Relaxed structures from a DFT study of Ru substituting for Ni at the Σ5 (310)[001] symmetric tilt grain boundary in fluorite NiSi2

They can include metastable forms and reference structures, such as a clean host or a free molecule. Learned potentials proposed many of the starting structures, and made any amorphous part.

A periodic cell (Ni55RuSi112), relaxed in r2SCAN with the first 26 atoms held:
168
Lattice="5.3861 8.5162 0 -5.3861 8.5162 0 0 0 24.5604" pbc="T T T"
Ni -2.555 5.174 0.981
Ni 2.831 5.174 0.981
Si -3.897 9 1.099
Si 1.489 9.001 1.099
Si -1.43 9.138 1.162
Si 3.956 9.138 1.162
Ni 0.074 2.162 1.95
Ni 0.074 10.678 1.95
Ni -0.148 6.167 22.592
Ni -0.148 14.683 22.592
Si -3.992 10.443 22.722
Si 1.394 10.443 22.722
Si -1.388 10.543 22.737
Si 3.998 10.544 22.737
Si -1.474 4.523 23.595
Si -1.474 13.039 23.595
Si 1.407 4.787 23.678
Ni -2.56 8.873 23.684
Ni 2.826 8.874 23.684
Si 1.407 13.303 23.678
Ni -4.142 7.049 24.383
Si -1.248 7.027 24.362
Ni 1.244 7.049 24.383
Si 4.138 7.027 24.362
Si 0.133 2.947 24.469
Si 0.133 11.463 24.469
Si -3.949 6.648 2.028
Si 1.436 6.648 2.028
Si -1.297 6.663 2.137
Si 4.088 6.663 2.137
Si -1.29 3.992 2.627
Si 1.47 3.998 2.634
Si -1.288 12.509 2.624
Si 1.468 12.514 2.633
Ni -2.604 8.313 3.019
Ni 2.78 8.314 3.018
Ni 0.087 5.72 3.647
Ni 0.087 14.235 3.644
Si -3.967 10.019 3.682
Si -1.243 10.019 3.713
Si 1.415 10.016 3.684
Si 4.14 10.021 3.711
Ni -2.604 11.726 4.493
Ni 2.773 11.726 4.493
Si -3.979 7.415 4.577
Si -1.239 7.436 4.621
Si 1.408 7.416 4.579
Si 4.148 7.435 4.619
Si -1.274 4.878 5.313
Si 1.441 4.875 5.312
Si -1.269 13.396 5.316
Si 1.436 13.394 5.314
Ni 0.104 0.622 5.418
Ni 0.104 9.136 5.427
Si -1.273 2.315 6.191
Si 1.464 2.316 6.197
Si -1.267 10.836 6.197
Si 1.46 10.835 6.203
Ni -2.624 6.561 6.257
Ni 2.767 6.561 6.258
Ni 0.085 4.012 6.973
Ni 0.088 12.54 6.989
Si -3.956 8.272 7.101
Si -1.26 8.266 7.1
Si 1.429 8.265 7.107
Si 4.129 8.27 7.094
Si -1.257 5.676 7.893
Si 1.401 5.686 7.896
Ni -2.573 9.953 7.909
Ni 2.809 9.95 7.91
Si -1.259 14.203 7.907
Si 1.407 14.212 7.912
Si 1.445 3.148 8.668
Si -1.24 3.158 8.695
Si -1.244 11.68 8.707
Si 1.453 11.671 8.677
Ni 0.046 7.378 8.756
Ni 0.051 15.915 8.756
Ni -2.594 4.813 9.538
Ni 2.767 4.812 9.532
Si -3.953 9.091 9.585
Si 1.424 9.078 9.579
Si -1.293 9.121 9.785
Si 4.081 9.124 9.794
Ni 0.155 2.345 10.292
Ni 0.159 10.851 10.286
Si -3.975 6.501 10.435
Si 1.39 6.486 10.444
Si -1.38 6.587 10.431
Si 3.987 6.594 10.412
Si 1.474 3.985 11.292
Si 1.493 12.498 11.285
Si -1.386 3.731 11.38
Ni -2.79 8.175 11.383
Ni 2.557 8.16 11.386
Si -1.404 12.234 11.368
Si -4.145 9.993 12.078
Ni -1.202 10.001 12.109
Si 1.275 10.02 12.068
Ni 4.146 9.985 12.084
Si -0.122 14.073 12.127
Si -0.115 5.57 12.181
Ni -2.859 11.822 13.224
Ni 2.596 11.836 13.232
Si -3.898 7.884 13.435
Si 1.426 7.902 13.429
Si 3.884 8.023 13.359
Si -1.453 8.056 13.376
Ni -0.063 6.343 14.224
Si -1.416 10.425 14.312
Si 3.962 10.36 14.298
Ru -0.064 14.843 14.283
Si -4.076 10.343 14.418
Si 1.29 10.409 14.413
Si -1.458 4.507 14.916
Si 1.302 4.508 14.904
Si 1.349 12.993 14.949
Si -1.506 12.993 14.954
Ni 2.566 8.747 15.296
Ni -2.718 8.75 15.307
Ni -0.077 2.784 15.921
Si -1.4 7.01 15.969
Si 1.252 7.006 15.993
Si 3.925 7.036 16.025
Ni -0.079 11.286 15.966
Si -4.079 7.036 16.053
Ni -2.713 5.294 16.815
Ni 2.563 5.29 16.815
Si -4.129 9.584 16.901
Si -1.378 9.606 16.89
Si 1.232 9.588 16.92
Si 3.977 9.602 16.853
Si -1.401 3.621 17.619
Si 1.253 3.618 17.623
Si -1.432 12.167 17.596
Si 1.284 12.164 17.595
Ni -0.09 7.868 17.728
Ni -0.096 16.436 17.756
Si -1.431 6.177 18.518
Si 1.262 6.176 18.513
Ni -2.754 10.471 18.545
Ni 2.629 10.472 18.541
Si -1.458 14.712 18.48
Si 1.287 14.715 18.477
Ni -0.077 4.466 19.317
Ni -0.076 13.017 19.271
Si -4.117 8.773 19.411
Si -1.421 8.76 19.393
Si 1.272 8.76 19.386
Si 3.963 8.775 19.417
Si -1.408 2.81 20.208
Si 1.279 2.82 20.206
Ni -2.8 7.079 20.206
Ni 2.587 7.077 20.206
Si -1.395 11.344 20.192
Si 1.268 11.353 20.189
Si 1.255 5.349 21.004
Si -1.445 5.357 20.977
Ni -0.038 9.642 21.049
Si -1.436 13.876 20.966
Si 1.247 13.869 20.993
Ni -0.039 1.128 21.074
Ni -2.763 12.216 21.842
Ni 2.605 12.217 21.843
Si -1.415 7.945 21.878
Si 3.969 7.941 21.88
Si -4.077 7.906 22.084
Si 1.308 7.907 22.084

A periodic cell (Ni55RuSi112), relaxed in r2SCAN with the first 26 atoms held:
168
Lattice="5.3861 8.5162 0 -5.3861 8.5162 0 0 0 24.5604" pbc="T T T"
Ni -2.555 5.174 0.981
Ni 2.831 5.174 0.981
Si -3.897 9 1.099
Si 1.489 9.001 1.099
Si -1.43 9.138 1.162
Si 3.956 9.138 1.162
Ni 0.074 2.162 1.95
Ni 0.074 10.678 1.95
Ni -0.148 6.167 22.592
Ni -0.148 14.683 22.592
Si -3.992 10.443 22.722
Si 1.394 10.443 22.722
Si -1.388 10.543 22.737
Si 3.998 10.544 22.737
Si -1.474 4.523 23.595
Si -1.474 13.039 23.595
Si 1.407 4.787 23.678
Ni -2.56 8.873 23.684
Ni 2.826 8.874 23.684
Si 1.407 13.303 23.678
Ni -4.142 7.049 24.383
Si -1.248 7.027 24.362
Ni 1.244 7.049 24.383
Si 4.138 7.027 24.362
Si 0.133 2.947 24.469
Si 0.133 11.463 24.469
Si -3.947 6.647 2.028
Si 1.441 6.648 2.029
Si -1.289 6.655 2.14
Si 4.094 6.661 2.136
Si -1.285 3.993 2.622
Si 1.476 3.993 2.636
Si -1.288 12.507 2.629
Si 1.475 12.513 2.627
Ni -2.598 8.308 3.022
Ni 2.785 8.31 3.019
Ni 0.102 5.709 3.65
Ni 0.092 14.23 3.643
Si -3.964 10.014 3.685
Si -1.238 10.015 3.717
Si 1.422 10.015 3.684
Si 4.149 10.013 3.716
Ni -2.603 11.719 4.503
Ni 2.788 11.726 4.478
Si -3.971 7.405 4.578
Si -1.22 7.428 4.617
Si 1.42 7.41 4.584
Si 4.156 7.43 4.619
Si -1.248 4.858 5.319
Si 1.447 4.871 5.329
Si -1.259 13.39 5.315
Si 1.445 13.38 5.308
Ni 0.112 0.611 5.433
Ni 0.116 9.132 5.433
Si -1.258 2.323 6.186
Ni -2.596 6.534 6.236
Si -3.917 10.825 6.211
Si -1.264 10.825 6.204
Si 1.479 10.834 6.189
Ni 2.784 6.557 6.259
Ni 0.097 4.005 7.011
Ni 0.099 12.525 6.986
Si -3.925 8.242 7.086
Si -1.255 8.251 7.092
Si 1.455 8.27 7.115
Si 4.143 8.258 7.118
Si -1.249 5.669 7.907
Si 1.425 5.69 7.909
Ni -2.577 9.931 7.919
Ni 2.834 9.969 7.887
Si -1.244 14.192 7.908
Si 1.449 14.181 7.894
Si 1.45 3.135 8.699
Ni 0.061 7.38 8.739
Si -1.248 11.669 8.691
Si 1.469 11.661 8.682
Ni 0.108 15.872 8.733
Si -1.212 3.123 8.764
Ni 2.786 4.806 9.544
Ni -2.58 4.798 9.56
Si -3.951 9.057 9.589
Si 1.448 9.101 9.581
Si 4.16 9.109 9.735
Si -1.254 9.11 9.758
Ni 0.141 10.889 10.291
Ni 0.178 2.324 10.391
Si -3.966 6.476 10.45
Si 1.409 6.509 10.441
Si 4.106 6.522 10.431
Si -1.32 6.55 10.42
Si 1.504 4.065 11.321
Si 1.547 12.46 11.317
Ni -2.73 8.104 11.371
Ru 2.698 8.179 11.427
Si -1.378 12.316 11.371
Si -1.354 3.695 11.469
Si -3.656 10.166 11.909
Ni -1.288 10.031 12.072
Si 1.184 10.024 12.087
Si -0.105 5.573 12.212
Si 0.011 14.03 12.231
Ni -0.372 1.075 12.599
Si -4.115 7.941 13.349
Ni -2.778 11.911 13.29
Ni 2.586 11.867 13.305
Si -1.535 8.045 13.371
Si 1.399 7.945 13.491
Si 3.899 7.883 13.522
Ni -0.103 6.376 14.245
Si 1.135 1.89 14.287
Si -1.437 10.391 14.309
Ni -0.049 14.765 14.292
Si 1.308 10.349 14.423
Si 3.925 10.395 14.376
Si -1.484 4.536 14.933
Si 1.282 4.534 14.919
Si -1.457 12.999 14.959
Si 1.309 13.005 14.977
Ni -2.862 8.76 15.224
Ni 2.622 8.704 15.348
Ni -0.096 2.849 15.972
Si -4.136 7.022 15.99
Si 1.233 7.012 16.003
Si 3.987 6.998 15.983
Si -1.469 7.052 15.953
Ni -0.078 11.266 15.953
Ni -2.777 5.328 16.814
Ni 2.613 5.315 16.788
Si -1.452 9.598 16.834
Si -4.16 9.632 16.87
Si 1.242 9.588 16.929
Si 3.984 9.646 16.882
Si -1.437 3.667 17.637
Si 1.27 3.651 17.623
Si -1.432 12.153 17.597
Si 1.269 12.158 17.608
Ni -0.134 7.893 17.702
Ni -0.095 16.428 17.706
Si -1.463 6.2 18.509
Si 1.262 6.207 18.485
Si 3.929 6.211 18.495
Ni -2.765 10.475 18.536
Si 1.268 14.731 18.495
Ni 2.625 10.49 18.559
Ni -0.077 4.507 19.302
Ni -0.089 13.021 19.273
Si -4.122 8.773 19.382
Si -1.435 8.772 19.393
Si 1.25 8.773 19.376
Si 3.963 8.776 19.395
Si -1.4 2.833 20.206
Si 1.268 2.836 20.193
Ni -2.812 7.089 20.215
Ni 2.574 7.094 20.199
Si -1.405 11.343 20.191
Si 1.26 11.36 20.199
Si -1.448 5.369 20.977
Si 1.252 5.362 21.002
Si -1.448 13.886 20.967
Si 1.245 13.873 20.995
Ni -0.039 1.128 21.054
Ni -0.045 9.645 21.051
Ni -2.772 12.219 21.837
Ni 2.608 12.222 21.843
Si -1.418 7.947 21.879
Si 3.967 7.946 21.875
Si -4.08 7.911 22.088
Si 1.306 7.911 22.085

A periodic cell (Ni55RuSi112), relaxed in r2SCAN with the first 26 atoms held:
168
Lattice="5.3861 8.5162 0 -5.3861 8.5162 0 0 0 24.5604" pbc="T T T"
Ni -2.555 5.174 0.981
Ni 2.831 5.174 0.981
Si -3.897 9 1.099
Si 1.489 9.001 1.099
Si -1.43 9.138 1.162
Si 3.956 9.138 1.162
Ni 0.074 2.162 1.95
Ni 0.074 10.678 1.95
Ni -0.148 6.167 22.592
Ni -0.148 14.683 22.592
Si -3.992 10.443 22.722
Si 1.394 10.443 22.722
Si -1.388 10.543 22.737
Si 3.998 10.544 22.737
Si -1.474 4.523 23.595
Si -1.474 13.039 23.595
Si 1.407 4.787 23.678
Ni -2.56 8.873 23.684
Ni 2.826 8.874 23.684
Si 1.407 13.303 23.678
Ni -4.142 7.049 24.383
Si -1.248 7.027 24.362
Ni 1.244 7.049 24.383
Si 4.138 7.027 24.362
Si 0.133 2.947 24.469
Si 0.133 11.463 24.469
Si -3.95 6.648 2.029
Si 1.437 6.648 2.029
Si -1.299 6.664 2.138
Si 4.089 6.662 2.139
Si -1.29 3.992 2.629
Si 1.469 3.998 2.637
Si -1.29 12.509 2.629
Si 1.47 12.513 2.636
Ni -2.606 8.314 3.02
Ni 2.782 8.314 3.019
Ni 0.086 5.721 3.649
Ni 0.088 14.235 3.65
Si -3.97 10.018 3.687
Si -1.246 10.02 3.714
Si 1.415 10.016 3.687
Si 4.145 10.018 3.717
Ni -2.609 11.726 4.499
Ni 2.778 11.723 4.5
Si -3.975 7.414 4.583
Si -1.242 7.435 4.624
Si 1.407 7.418 4.58
Si 4.149 7.437 4.622
Si -1.27 4.878 5.319
Si 1.437 4.877 5.317
Si -1.271 13.395 5.319
Si 1.44 13.392 5.317
Ni 0.108 0.618 5.432
Ni 0.099 9.135 5.429
Si -1.268 2.315 6.2
Si 1.464 2.316 6.207
Si -1.272 10.834 6.201
Si 1.461 10.831 6.205
Ni -2.62 6.558 6.266
Ni 2.766 6.564 6.256
Ni 0.087 4.019 6.989
Ni 0.088 12.536 6.988
Si -3.953 8.267 7.115
Si -1.258 8.266 7.109
Si 1.425 8.264 7.107
Si 4.134 8.262 7.107
Si -1.257 5.682 7.911
Si 1.405 5.697 7.905
Ni -2.573 9.949 7.926
Ni 2.81 9.942 7.912
Si -1.255 14.202 7.898
Si 1.409 14.206 7.917
Si -1.252 3.162 8.699
Si 1.449 3.152 8.681
Si -1.237 11.674 8.711
Si 1.461 11.672 8.672
Ni 0.047 7.39 8.776
Ni 0.054 15.901 8.777
Ni 2.785 4.818 9.533
Ni -2.603 4.815 9.557
Si -3.959 9.094 9.604
Si 1.436 9.08 9.592
Si -1.29 9.129 9.811
Si 4.086 9.112 9.793
Ni 0.134 2.346 10.287
Ni 0.182 10.874 10.296
Si -1.402 6.602 10.445
Si 4.007 6.568 10.444
Si -3.977 6.5 10.46
Si 1.395 6.488 10.455
Si 1.448 4.011 11.261
Si 1.485 12.516 11.319
Si -1.38 3.742 11.395
Ni 2.588 8.149 11.404
Ni -2.813 8.176 11.404
Si -1.36 12.263 11.36
Si -4.109 10.043 12.067
Ni -1.156 9.957 12.099
Si 1.29 10.01 12.069
Ni 4.155 9.992 12.099
Si -0.124 5.601 12.183
Si -0.085 14.112 12.193
Ru -2.816 11.911 13.287
Ni 2.576 11.858 13.261
Si -3.948 7.947 13.444
Si 1.437 7.884 13.435
Si -1.478 8.039 13.378
Si 3.918 8.03 13.38
Ni -0.095 6.372 14.233
Ni -0.027 14.898 14.232
Si -1.387 10.356 14.33
Si 3.976 10.382 14.309
Si 1.299 10.369 14.415
Si -4.105 10.354 14.452
Si -1.45 4.52 14.923
Si 1.3 13.045 14.908
Si 1.268 4.548 14.951
Si -1.431 13.061 14.951
Ni -2.764 8.712 15.319
Ni 2.616 8.712 15.291
Ni -0.108 2.794 15.966
Si -4.114 7.011 16.005
Si -1.417 7.01 15.978
Si 1.25 7.008 15.985
Si 3.988 7.013 15.958
Ni -0.039 11.32 15.958
Ni -2.765 5.294 16.79
Ni 2.62 5.334 16.807
Si -4.134 9.605 16.908
Si -1.391 9.628 16.861
Si 1.268 9.596 16.913
Si 3.969 9.61 16.877
Si -1.439 3.632 17.627
Si 1.282 3.648 17.592
Si 1.293 12.147 17.627
Si -1.424 12.168 17.587
Ni -0.091 7.898 17.707
Ni -0.092 16.412 17.708
Si -1.446 6.197 18.487
Si 1.285 6.211 18.5
Ni -2.751 10.483 18.544
Si -1.454 14.725 18.505
Si 1.279 14.713 18.482
Ni 2.63 10.46 18.573
Ni -0.07 4.501 19.276
Ni -0.081 13.016 19.276
Si -4.114 8.771 19.384
Si -1.419 8.771 19.391
Si 1.264 8.76 19.394
Si 3.973 8.761 19.4
Si -1.391 2.826 20.2
Si 1.275 2.837 20.193
Ni -2.799 7.082 20.198
Ni 2.585 7.088 20.223
Si -1.4 11.344 20.197
Si 1.264 11.351 20.198
Si -1.439 5.365 20.967
Si 1.253 5.356 20.997
Si -1.441 13.879 20.97
Si 1.251 13.874 20.994
Ni -0.032 1.128 21.054
Ni -0.044 9.643 21.055
Ni -2.771 12.22 21.842
Ni 2.615 12.221 21.837
Si -1.417 7.944 21.877
Si 3.974 7.949 21.882
Si -4.075 7.907 22.084
Si 1.309 7.91 22.088

A periodic cell (Ni55RuSi112), relaxed in r2SCAN with the first 26 atoms held:
168
Lattice="5.3861 8.5162 0 -5.3861 8.5162 0 0 0 24.5604" pbc="T T T"
Ni -2.555 5.174 0.981
Ni 2.831 5.174 0.981
Si -3.897 9 1.099
Si 1.489 9.001 1.099
Si -1.43 9.138 1.162
Si 3.956 9.138 1.162
Ni 0.074 2.162 1.95
Ni 0.074 10.678 1.95
Ni -0.148 6.167 22.592
Ni -0.148 14.683 22.592
Si -3.992 10.443 22.722
Si 1.394 10.443 22.722
Si -1.388 10.543 22.737
Si 3.998 10.544 22.737
Si -1.474 4.523 23.595
Si -1.474 13.039 23.595
Si 1.407 4.787 23.678
Ni -2.56 8.873 23.684
Ni 2.826 8.874 23.684
Si 1.407 13.303 23.678
Ni -4.142 7.049 24.383
Si -1.248 7.027 24.362
Ni 1.244 7.049 24.383
Si 4.138 7.027 24.362
Si 0.133 2.947 24.469
Si 0.133 11.463 24.469
Si -3.946 6.643 2.024
Si 1.434 6.646 2.031
Si -1.292 6.659 2.14
Si 4.088 6.657 2.133
Si -1.287 3.992 2.636
Si 1.469 3.997 2.641
Si -1.295 12.496 2.625
Si 1.476 12.5 2.63
Ni -2.606 8.308 3.018
Ni 2.783 8.307 3.018
Ni 0.091 14.202 3.612
Ni 0.089 5.718 3.658
Si -3.969 10.009 3.689
Si -1.247 10.019 3.702
Si 1.422 10.018 3.672
Si 4.142 10.01 3.717
Ni -2.61 11.715 4.501
Ni 2.78 11.714 4.503
Si -3.994 7.393 4.558
Si -1.244 7.433 4.632
Si 1.417 7.413 4.593
Si 4.17 7.414 4.599
Si -1.278 4.881 5.33
Si 1.448 4.878 5.331
Si -1.247 13.373 5.302
Si 1.421 13.372 5.306
Ni 0.105 0.593 5.419
Ni 0.107 9.151 5.39
Si -1.252 2.307 6.193
Si 1.443 2.31 6.195
Ni -2.669 6.545 6.234
Ni 2.824 6.541 6.227
Si -1.274 10.82 6.21
Si 1.468 10.816 6.218
Ni 0.087 4.003 6.963
Ni 0.088 12.519 6.997
Si -3.956 8.264 7.117
Si -1.306 8.29 7.055
Si 1.481 8.282 7.065
Si 4.13 8.259 7.109
Si -1.305 5.636 7.893
Si 1.455 5.658 7.888
Ni -2.618 9.983 7.915
Ni 2.851 9.976 7.922
Si -1.259 14.189 7.919
Si 1.411 14.197 7.923
Si -1.226 3.189 8.712
Si 1.431 3.182 8.684
Si -1.227 11.646 8.729
Si 1.434 11.641 8.701
Ru 0.054 7.388 8.764
Ni 0.053 15.903 8.785
Ni -2.643 4.783 9.584
Ni 2.817 4.786 9.579
Si -3.949 9.091 9.609
Si 1.472 9.127 9.624
Si -1.325 9.149 9.834
Si 4.087 9.122 9.816
Ni 0.155 2.354 10.317
Ni 0.159 10.884 10.356
Si -3.986 6.488 10.469
Si 1.432 6.472 10.512
Si -1.42 6.572 10.495
Si 4.003 6.584 10.454
Si 1.482 4.003 11.317
Si 1.467 12.521 11.346
Si -1.396 3.742 11.401
Si -1.385 12.257 11.42
Ni -2.848 8.162 11.453
Ni 2.613 8.156 11.453
Si -4.141 10.02 12.096
Ni -1.241 9.985 12.119
Si 1.286 10.005 12.081
Ni 4.156 10.007 12.124
Si -0.126 5.571 12.226
Si -0.122 14.108 12.215
Ni -2.823 11.87 13.27
Ni 2.57 11.871 13.275
Si -1.478 8.035 13.389
Si 3.924 8.052 13.412
Si -3.962 7.909 13.471
Si 1.441 7.893 13.451
Ni -0.064 6.358 14.265
Si -1.428 10.394 14.321
Si 3.962 10.4 14.331
Ni -0.064 14.876 14.261
Si -4.085 10.382 14.433
Si 1.302 10.376 14.421
Si -1.461 4.529 14.937
Si 1.302 4.533 14.924
Si -1.463 13.043 14.932
Si 1.303 13.047 14.923
Ni -2.773 8.73 15.315
Ni 2.611 8.732 15.315
Ni -0.076 2.809 15.949
Ni -0.077 11.319 15.939
Si -4.13 7.023 16.014
Si -1.41 7.027 15.986
Si 1.256 7.024 16.016
Si 3.975 7.026 15.984
Ni -2.769 5.316 16.796
Ni 2.619 5.316 16.796
Si -4.137 9.609 16.919
Si -1.398 9.625 16.874
Si 1.247 9.607 16.916
Si 3.985 9.628 16.877
Si 1.28 3.648 17.616
Si -1.427 3.651 17.614
Si -1.425 12.165 17.608
Si 1.277 12.162 17.61
Ni -0.095 7.905 17.727
Ni -0.095 16.422 17.723
Si -1.452 6.205 18.5
Si 1.28 6.206 18.494
Si -1.451 14.722 18.5
Si 1.278 14.723 18.494
Ni -2.754 10.482 18.554
Ni 2.629 10.482 18.555
Ni -0.077 4.506 19.284
Ni -0.077 13.019 19.282
Si -4.116 8.773 19.395
Si -1.421 8.774 19.403
Si 1.269 8.773 19.396
Si 3.964 8.774 19.401
Si -1.397 2.833 20.201
Si 1.269 2.841 20.197
Ni -2.802 7.087 20.211
Ni 2.585 7.087 20.211
Si -1.397 11.347 20.202
Si 1.269 11.356 20.199
Si -1.442 5.366 20.972
Si 1.252 5.358 20.999
Si -1.442 13.882 20.971
Si 1.252 13.873 20.999
Ni -0.039 1.133 21.056
Ni -0.039 9.648 21.058
Ni -2.772 12.221 21.841
Ni 2.614 12.221 21.842
Si -1.414 7.947 21.88
Si 3.972 7.947 21.879
Si -4.078 7.91 22.086
Si 1.308 7.909 22.086

A periodic cell (Ni55RuSi112), relaxed in r2SCAN with the first 26 atoms held:
168
Lattice="5.3861 8.5162 0 -5.3861 8.5162 0 0 0 24.5604" pbc="T T T"
Ni -2.555 5.174 0.981
Ni 2.831 5.174 0.981
Si -3.897 9 1.099
Si 1.489 9.001 1.099
Si -1.43 9.138 1.162
Si 3.956 9.138 1.162
Ni 0.074 2.162 1.95
Ni 0.074 10.678 1.95
Ni -0.148 6.167 22.592
Ni -0.148 14.683 22.592
Si -3.992 10.443 22.722
Si 1.394 10.443 22.722
Si -1.388 10.543 22.737
Si 3.998 10.544 22.737
Si -1.474 4.523 23.595
Si -1.474 13.039 23.595
Si 1.407 4.787 23.678
Ni -2.56 8.873 23.684
Ni 2.826 8.874 23.684
Si 1.407 13.303 23.678
Ni -4.142 7.049 24.383
Si -1.248 7.027 24.362
Ni 1.244 7.049 24.383
Si 4.138 7.027 24.362
Si 0.133 2.947 24.469
Si 0.133 11.463 24.469
Si -3.947 6.648 2.028
Si 1.437 6.643 2.027
Si -1.297 6.662 2.138
Si 4.092 6.656 2.134
Si -1.285 3.987 2.623
Si 1.472 3.995 2.638
Si -1.291 12.506 2.631
Si 1.469 12.508 2.63
Ni -2.605 8.313 3.022
Ni 2.784 8.312 3.001
Ni 0.089 5.715 3.646
Ni 0.089 14.231 3.646
Si -3.967 10.019 3.691
Si -1.245 10.021 3.717
Si 1.413 10.001 3.679
Si 4.152 10.001 3.709
Ni -2.607 11.727 4.505
Ni 2.784 11.696 4.463
Si -3.976 7.406 4.581
Si -1.235 7.427 4.62
Si 1.406 7.422 4.559
Si 4.155 7.443 4.603
Si -1.282 4.856 5.291
Si 1.437 4.878 5.331
Si -1.265 13.397 5.329
Si 1.462 13.371 5.285
Ni 0.109 0.611 5.433
Ni 0.105 9.129 5.427
Si -1.284 2.299 6.193
Si 1.461 2.319 6.215
Ni -2.615 6.535 6.245
Ni 2.766 6.587 6.214
Si -1.263 10.836 6.207
Si 1.484 10.815 6.192
Ni 0.14 12.52 6.949
Ni 0.047 4.007 6.961
Si -3.935 8.257 7.099
Si -1.27 8.256 7.085
Si 1.425 8.255 7.118
Si 4.132 8.254 7.11
Si -1.203 14.219 7.845
Si -1.254 5.682 7.911
Si 1.367 5.716 7.863
Ni -2.569 9.929 7.9
Ni 2.81 9.936 7.934
Si 1.412 14.207 7.908
Si 1.4 3.106 8.67
Si -1.241 3.161 8.713
Si -1.181 11.632 8.685
Si 1.45 11.669 8.686
Ni 0.012 7.423 8.771
Ni 0.09 15.935 8.767
Ru 2.787 4.819 9.528
Ni -2.605 4.821 9.555
Si -3.943 9.115 9.593
Si 1.439 9.056 9.618
Si 4.075 9.097 9.822
Si -1.303 9.156 9.803
Ni 0.112 2.318 10.332
Ni 0.2 10.84 10.336
Si -1.382 6.592 10.446
Si -3.992 6.497 10.467
Si 1.369 6.536 10.484
Si 4.041 6.628 10.473
Si 1.482 12.525 11.316
Si -1.397 3.753 11.399
Si 1.456 3.993 11.362
Ni -2.809 8.174 11.41
Si -1.382 12.248 11.431
Ni 2.585 8.173 11.452
Si -4.113 10.035 12.088
Ni -1.218 9.997 12.129
Si 1.32 10.033 12.097
Ni 4.143 10.006 12.146
Si -0.123 5.587 12.213
Si -0.107 14.092 12.226
Ni -2.821 11.85 13.3
Ni 2.569 11.88 13.281
Si -3.95 7.899 13.44
Si -1.475 8.037 13.385
Si 3.914 8.037 13.403
Si 1.435 7.895 13.454
Ni -0.073 6.36 14.259
Si -1.427 10.382 14.335
Si 3.954 10.399 14.338
Ni -0.055 14.878 14.263
Si -4.094 10.365 14.437
Si 1.298 10.384 14.433
Si -1.461 4.527 14.939
Si 1.297 4.526 14.929
Si -1.465 13.039 14.935
Si 1.3 13.048 14.928
Ni -2.779 8.716 15.313
Ni 2.607 8.727 15.315
Ni -0.081 2.802 15.954
Si -4.13 7.015 16.021
Si -1.415 7.018 15.987
Si 1.25 7.021 16.011
Si 3.977 7.026 15.984
Ni -0.079 11.319 15.95
Ni -2.77 5.307 16.805
Ni 2.615 5.318 16.795
Si -4.14 9.601 16.916
Si -1.404 9.62 16.872
Si 1.245 9.602 16.92
Si 3.982 9.619 16.879
Si -1.431 3.643 17.618
Si 1.278 3.645 17.612
Si -1.43 12.165 17.61
Si 1.277 12.156 17.619
Ni -0.1 7.902 17.726
Ni -0.096 16.419 17.73
Si -1.453 6.201 18.502
Si 1.277 6.205 18.494
Si -1.454 14.719 18.5
Si 1.277 14.719 18.497
Ni -2.757 10.478 18.551
Ni 2.628 10.474 18.559
Ni -0.076 4.502 19.284
Ni -0.08 13.018 19.284
Si -4.117 8.771 19.397
Si -1.424 8.771 19.403
Si 1.266 8.767 19.396
Si 3.964 8.77 19.406
Si -1.398 2.829 20.202
Si 1.269 2.838 20.197
Ni -2.803 7.085 20.212
Ni 2.582 7.084 20.212
Si -1.399 11.344 20.2
Si 1.266 11.354 20.199
Si -1.442 5.365 20.972
Si 1.251 5.356 20.999
Si -1.443 13.881 20.972
Si 1.25 13.873 20.999
Ni -0.038 1.132 21.059
Ni -0.04 9.646 21.058
Ni -2.772 12.219 21.841
Ni 2.613 12.22 21.841
Si -1.415 7.946 21.88
Si 3.971 7.947 21.879
Si -4.079 7.91 22.087
Si 1.308 7.909 22.087
